W18O49 in P2/m, +1.5% biaxial strain in the (001) plane / HSE06 (remark: doubtful: the cell isn't fully relaxed) / calculated VBM–CBM gap 0.00 eV
TeSe3O8 in Pm / PBEsol+D3(BJ) / calculated VBM–CBM gap 3.31 eV
Nb3MoCo3Al in P-6m2 / HSE06 / calculated VBM–CBM gap 0.00 eV
MgCr3VS8 in R3m / HSE12 / calculated VBM–CBM gap 0.74 eV